Formula, Symmetry, System, Functional, Remark, Result
cubic PdSe2, -, "In_{Pd} defect, 1 in 8", DFT-HSE06, -, DOS near EF (about ±0.4 eV) 0.426 states/eV per atom
Ga4 Ir1 Pt3 Sr2, C222, "In_{Ga} defect (site 3 of 3), 1 in 12", PET-MAD-S 1.6 (machine-learned potential), -, energy of substitution 0.7 eV
La2 Sc1(10-10), R32, 5.3 Å film, DFT (LDA), doubtful: it includes the strain energy of another functional's geometry, surface energy σ 1.0 J m-2
Bi1 S6 Sc3(010), P21/m, 3.8 Å film, TM, -, E_vac − E_CBM 4.0 eV
Hg2Mo2O7, P2/c, "Zn substituting for Hg, 1 in 8", DFT-r2SCAN, -, energy of substitution -0.9 eV
alpha-TeO2(101), P41212, 12.2 Å film, HISS, -, E_vac − E_CBM 3.0 eV
Bi2 Pd1 Zr6, P31m, "neutral V_{Zr} defect (14-fold site), 27-atom cell", DFT-PBEsol, -, DOS near EF (about ±0.4 eV) 0.887 states/eV per atom
Cd3 S4 Sn1, P4/mmm, "Se_{S} defect (next to 5 Cd and 1 Sn), 1 in 16", DFT-HSE06, -, DOS near EF (about ±0.4 eV) 0.062 states/eV per atom